DFT results

r2SCAN meta-GGA gives an isolated 0.8 nm thick (0001) slab of MoP in P-6m2 (5-layer slab, Mo-terminated on both sides) (remark: magnetic here, unlike the bulk, perhaps spuriously) a relaxed interlayer spacing d_1,2 (layers numbered from the top) of 1.420 Å, a relaxed interlayer spacing d_2,3 (layers numbered from the top) of 1.659 Å and a relaxed interlayer spacing d_3,4 (layers numbered from the top) of 1.659 Å.
r2SCAN meta-GGA gives an isolated 0.74 nm thick (10-10) slab of VSi₂ in P6₂22 (11-atomic-layer slab with two Si-terminated surfaces, each cleaved 0.64 Å above the underlying Si layer) a relaxed interlayer spacing d_1,2 (layers numbered from the top) of 0.532 Å, a relaxed interlayer spacing d_2,3 (layers numbered from the top) of 0.627 Å and a relaxed interlayer spacing d_3,4 (layers numbered from the top) of 0.640 Å.
r2SCAN meta-GGA gives an isolated 1.24 nm thick (111) slab of Cu in Fm-3m (6 layers of atoms, upper face decorated with ordered oxygen adatoms at an areal density of 9 nm⁻²) (remark: magnetic here, unlike the bulk, perhaps spuriously) a relaxed interlayer spacing d_1,2 (layers numbered from the top) of 2.105 Å, a relaxed interlayer spacing d_2,3 (layers numbered from the top) of 2.064 Å and a relaxed interlayer spacing d_3,4 (layers numbered from the top) of 2.074 Å.
r2SCAN meta-GGA predicts that an isolated 0.62 nm thick (111) slab of NiSi₂ in Fm-3m (slab of 6 atomic layers cleaved to leave Si 0.78 Å above the underlying Ni plane on each face, upper face carrying an ordered array of 8 O adatoms per nm²) has a relaxed interlayer spacing d_1,2 (layers numbered from the top) of 0.760 Å, a relaxed interlayer spacing d_2,3 (layers numbered from the top) of 0.806 Å and a relaxed interlayer spacing d_3,4 (layers numbered from the top) of 1.543 Å.
r2SCAN meta-GGA predicts that an isolated 0.59 nm thick (001) slab of NbAs in I4₁md (4 atomic layers thick, inequivalent surfaces, Nb-terminated top covered by an ordered hydrogen overlayer at 8.3 atoms nm⁻²) (remark: magnetic here, unlike the bulk, perhaps spuriously) has a relaxed interlayer spacing d_1,2 (layers numbered from the top) of 0.950 Å, a relaxed interlayer spacing d_2,3 (layers numbered from the top) of 1.971 Å and a relaxed interlayer spacing d_3,4 (layers numbered from the top) of 1.022 Å.
r2SCAN meta-GGA gives an isolated 2.33 nm thick (110) slab of AlIr in Pm-3m (11-layer slab) a relaxed interlayer spacing d_1,2 (layers numbered from the top) of 2.145 Å, a relaxed interlayer spacing d_2,3 (layers numbered from the top) of 2.113 Å and a relaxed interlayer spacing d_3,4 (layers numbered from the top) of 2.115 Å.
r2SCAN meta-GGA predicts that an isolated 0.72 nm thick (110) slab of ScAl₃ in Pm-3m (5-atomic-layer slab, Al termination on both surfaces, ordered N overlayer adsorbed on the upper one at a coverage of 4.2 atoms/nm²) has a relaxed interlayer spacing d_1,2 (layers numbered from the top) of 1.330 Å, a relaxed interlayer spacing d_2,3 (layers numbered from the top) of 1.582 Å and a relaxed interlayer spacing d_3,4 (layers numbered from the top) of 1.531 Å.
r2SCAN meta-GGA predicts that a free-standing 1.12 nm thick (111) film of CoSi2 in Fm-3m (11 atomic layers, both faces Si-terminated and cut 1.53 Å above the next Si layer) has a relaxed interlayer spacing d_1,2 (layers numbered from the top) of 1.420 Å, a relaxed interlayer spacing d_2,3 (layers numbered from the top) of 0.864 Å and a relaxed interlayer spacing d_3,4 (layers numbered from the top) of 0.832 Å.
r2SCAN meta-GGA predicts that an isolated 1.73 nm thick (0001) slab of Os in P6₃/mmc (8-layer slab) has a relaxed interlayer spacing d_1,2 (layers numbered from the top) of 2.081 Å, a relaxed interlayer spacing d_2,3 (layers numbered from the top) of 2.163 Å and a relaxed interlayer spacing d_3,4 (layers numbered from the top) of 2.173 Å.
r2SCAN meta-GGA gives an isolated 1.81 nm thick (110) slab of MoSi₂ in I4/mmm (8-layer slab) a relaxed interlayer spacing d_1,2 (layers numbered from the top) of 2.220 Å, a relaxed interlayer spacing d_2,3 (layers numbered from the top) of 2.272 Å and a relaxed interlayer spacing d_3,4 (layers numbered from the top) of 2.264 Å.
r2SCAN meta-GGA gives an isolated 0.67 nm thick (111) slab of Ir in Fm-3m (3 layers of atoms, upper face decorated with ordered chlorine adatoms at an areal density of 7.8 nm⁻²) a relaxed interlayer spacing d_1,2 (layers numbered from the top) of 2.169 Å and a relaxed interlayer spacing d_2,3 (layers numbered from the top) of 2.169 Å.
r2SCAN meta-GGA predicts that a free-standing 0.42 nm thick (110) film of RuAl in Pm-3m (2 atomic layers) has a relaxed interlayer spacing d_1,2 (layers numbered from the top) of 2.175 Å.
r2SCAN meta-GGA predicts that a free-standing 0.71 nm thick (110) film of Al in Fm-3m (5 atomic layers) has a relaxed interlayer spacing d_1,2 (layers numbered from the top) of 1.319 Å, a relaxed interlayer spacing d_2,3 (layers numbered from the top) of 1.398 Å and a relaxed interlayer spacing d_3,4 (layers numbered from the top) of 1.398 Å.
r2SCAN meta-GGA gives a free-standing 0.34 nm thick (110) film of PtAl in P213 (6 atomic layers, both faces Al-terminated and cut 0.65 Å above the next Al/Pt layer) a relaxed interlayer spacing d_1,2 (layers numbered from the top) of 0.799 Å, a relaxed interlayer spacing d_2,3 (layers numbered from the top) of 0.734 Å and a relaxed interlayer spacing d_3,4 (layers numbered from the top, negative as they have exchanged places) of -0.155 Å.
DFT (PBEsol) gives an isolated 1.19 nm thick (0001) slab of Co in P6₃/mmc (6-layer slab) a relaxed interlayer spacing d_1,2 (layers numbered from the top) of 1.925 Å, a relaxed interlayer spacing d_2,3 (layers numbered from the top) of 2.021 Å and a relaxed interlayer spacing d_3,4 (layers numbered from the top) of 1.957 Å.
DFT (PBEsol) gives a free-standing 0.39 nm thick (100) film of Pt in Fm-3m (2 atomic layers) a relaxed interlayer spacing d_1,2 (layers numbered from the top) of 1.859 Å.